Simulation summary

Q: What does DFT-HSE06 give for a Mg–Sc defect pair (Mg_Si–Sc_Si) in 4H-SiC (4H polytype, charge 0, spin 3/2, on the hexagonal site of Si and the quasi-cubic site of Si, about Cs symmetry, nucleus: C with 3 Si at 1.85 to 1.86 Å and 1 Mg at 2.11 Å, 3.29 Å from the atom with the most spin, mean of 2 alike) (remark: the ground state is unsure)?
A: The smallest-magnitude principal value of the ¹³C hyperfine tensor is -0.60 MHz, the principal ¹³C hyperfine coupling constant of intermediate magnitude is -1.13 MHz, the ¹³C hyperfine tensor eigenvalue with the largest absolute value is 38.9 MHz and the core polarisation term of the ¹³C isotropic HFCC is -16.0 MHz.

Q: What does DFT-HSE06 give for Sb on C's site in C (space group Fd-3m) (charge 0, spin 1/2, about C3v symmetry, nucleus: C with 4 C at 1.54 Å, 4.65 Å from the atom with the most spin, mean of 3 alike) (remark: the cell is far too small for this state)?
A: The smallest-magnitude principal value of the ¹³C hyperfine tensor is 35.5 MHz, the principal ¹³C hyperfine coupling constant of intermediate magnitude is 35.6 MHz, the ¹³C hyperfine tensor eigenvalue with the largest absolute value is 36.1 MHz and the core polarisation term of the ¹³C isotropic HFCC is 1.01 MHz.